* film of Fm-3m Al(100) on P6₃/mmc Ti₂GaN(10-11): r²SCAN+rVV10 work of separation 2.53 J/m², shortest distance across 2.07 Å, contact potential 0.408 eV
* 2D heterostructure CH/HfS₃: r²SCAN+rVV10 (remark: unreliable, as it has next to no gap) binding energy 14.9 meV/Å², spacing 2.76 Å, interface dipole -0.0366 eV
* F-43m GaN(100) on P42/mnm MgTa2O6(100), fit 2: r²SCAN+rVV10 with HSE06 band edges valence offset (film less substrate) 0.789 eV, conduction offset (film less substrate) -0.650 eV
* film of R-3m Sb(0001) on Fm-3m Pd(111): r²SCAN+rVV10 work of separation 2.25 J/m², shortest distance across 2.48 Å, contact potential -1.27 eV
* film of Pnma PbBr₂(001) on Fm-3m HfO₂(111): r²SCAN+rVV10 work of separation 0.372 J/m², shortest distance across 2.36 Å, interface dipole -0.0107 eV
* film of C2/m In₂Ge₂O₇(010) on Cmcm Gd₃NbO₇(111): r²SCAN+rVV10 work of separation 2.24 J/m², shortest distance across 2.08 Å, interface dipole -2.02 eV
* film of Fd-3m YNi₂(110) on I4/mmm Ba₂SnO₄(001): r²SCAN+rVV10 shortest distance across 2.18 Å, interface dipole 2.30 eV
* film of P2₁/c MoO₂(10-1) on Fm-3m Li₂O(111), coincidence cell 2: r²SCAN+rVV10 shortest distance across 2.03 Å, interface dipole 0.739 eV
* cadmium tin phosphide chalcopyrite: r2SCAN bulk modulus 65 GPa
* P63/mmc Ru2B3(10-12) on P63/mmc Al5C3N(0001): r²SCAN+rVV10 (remark: this method failed a lab check: work of separation) work of separation 2.12 J/m²
* ScFe₂Si₂ [Pbcm, orthorhombic]: r2SCAN formation energy -0.57 eV/atom
* P4/nmm ThOTe(001) contacted by Pmmn TaNi₃(001): r²SCAN+rVV10 with HSE06 band edges (remark: this method failed a lab check: a barrier's change between two metals on one substrate) electron barrier -0.156 eV, hole barrier 0.698 eV
* P-62m Pt2Ge(10-10) on Fm-3m ZrO2(110): r²SCAN+rVV10 (remark: this method failed a lab check: work of separation) work of separation 1.14 J/m²
* Cmcm TaB(001) on Fm-3m Au(111), fit 2: r²SCAN+rVV10 work of separation 3.05 J/m², shortest distance across 2.22 Å, contact potential -1.47 eV
* GaSb/Zn0.25Cd0.625Mg0.125Se on GaSb(110): HSE06 with spin–orbit coupling (remark: this method failed a lab check: barrier for electrons) electron barrier from the first layer into the second -0.591 eV
* P6₃/mmc SrIn₂P₂(0001) contacted by Fm-3m Al(111): r²SCAN+rVV10 with HSE06 band edges (remark: this method failed a lab check: a barrier's change between two metals on one substrate) electron barrier 0.872 eV, hole barrier 0.130 eV
* orthorhombic perovskite scandium aluminate: evGW0 from r²SCAN least direct gap by evGW0 8.36 eV
* film of Cmcm HfSi₂(021) on Fddd TiSi₂(001), coincidence cell 4: r²SCAN+rVV10 work of separation 2.57 J/m², shortest distance across 2.32 Å, contact potential 1.19 eV
* HfTa₃C₄ [Pm-3m, cubic]: r2SCAN energy given off on taking up solid Cu 0.00 eV per Cu atom, mass that the first step takes up as Cu 0.0 %
* Fm-3m BaS(100) with a P2₁ HfZrO₄(001) [ferroelectric hafnia (100)] overlayer: r²SCAN+rVV10 with HSE06 band edges valence offset (film less substrate) -1.92 eV, conduction offset (film less substrate) 0.736 eV
* BaSnS₃ [Pnma, orthorhombic]: r²SCAN+rVV10 magnetic moment 0.00 μB/atom
* F-43m BeTe(100) with an I-42d SiO₂(110) overlayer: r²SCAN+rVV10 with HSE06 band edges valence offset (film less substrate) -4.38 eV, conduction offset (film less substrate) 1.06 eV
* Fm-3m Ag(111) on P63/mmc K3Bi(0001): r²SCAN+rVV10 shortest distance across 2.99 Å, interface dipole 2.61 eV
* Ni₂ZrGe [Pnma, orthorhombic]: r2SCAN smallest cell that fits diamond(001) within 2% 63 Å², strain at the best simple match to diamond(001) 20.8 %